DFT results

Crystal & Space group & Case & Method & Calculated energy band gap [eV] & observed \\
\hline
InMo6S8 & R-3 & -2.25% biaxial strain in the (0001) plane, other dimensions held & RPBE & 0.00 & - \\
PbSnO2 & P4/nmm & -0.8% biaxial strain in the (001) plane & HSE06@PBE & 1.17 & - \\
MgKSb & P4/nmm & -4.5% biaxial strain in the (001) plane & DFT-LDA & 1.33 & - \\
V2SbTe & P-6m2 & on the lattice of Cr2SbTe & HSE & 0.00 & - \\
Ta5HfC6 & P-3m1 & - & GGA-PBE & 0.00 & - \\
Mg3HgS2Se2 & P3m1 & -1% biaxial strain in the (11-20) plane & HSE06@PBE & 2.09 & - \\
tetragonal TiBaO3 & P4mm & at 4 GPa & HSE & 3.24 & TiBaO3 (tetragonal, P4mm) at ambient pressure: band gap = 3.2 eV \\
Zr3C & P6322 & - & GGA-PBE & 0.00 & - \\